Mg₂TeO₅ in No. 15 was studied in r2SCAN, where its cell volume per atom equals 11.1 Å3/atom.

Within r2SCAN, Ti₃N₄ in No. 221 is found to have a maximum magnetic moment on an individual atom of 0.29 Bohr magnetons, a magnetisation μ0M of 0.12 T, an absolute value of the spin polarization at EF of 58 % and a FM stabilisation energy against the most favourable competing order of 15 meV per magnetic atom.

La2NiO3F2 in Cccm was studied in r2SCAN, where its magnetic moment equals 0.00 Bohr magnetons per atom.

NaLiMg₂F₆ in No. 146 was studied in r2SCAN, where its r2SCAN-calculated ε_inf equals 1.91.

Within r2SCAN, In₄SbP₃ in No. 121 is found to have a ρ_calc of 5.02 g/cc and a cohesive energy per atom of 3.10 eV per atom.

WNi₃P₂ in No. 11 was studied in PBE, where its magnetic moment equals 0.00 Bohr magnetons per atom.

Within r2SCAN, LaAgAs₂ in No. 129 is found to have a decomposition energy (negative if stable) of 22 meV atom⁻¹ and a density of states at the Fermi level of 0.21 per eV per atom.

Within HSE06, Li₂SrGeO₄ in No. 7 is found to have a cell volume per atom of 13.8 Å3/atom.

Y5Bi3Br6 in P31m was studied in PBE, where its ρ_calc equals 4.94 g/cc, its decomposition energy (negative if stable) equals 91 meV atom⁻¹ and its cohesive energy per atom equals 4.03 eV per atom.

CsPb in Pm-3m was studied in PBE, where its ρ_calc equals 5.61 g/cc, its decomposition energy (negative if stable) equals 403 meV atom⁻¹ and its cohesive energy per atom equals 1.69 eV per atom.

Within r2SCAN, Ag₂AuIn₅Bi in No. 119 is found to have a shear elastic modulus of 12 GPa and a modulus of elasticity in tension of 33 GPa.

CuIrNb2O8 in Imm2 was studied in r2SCAN, where its ρ_calc equals 7.08 g/cc, its decomposition energy (negative if stable) equals 87 meV atom⁻¹, its cohesive energy per atom equals 5.85 eV per atom and its density of states at the Fermi level equals 0.23 per eV per atom.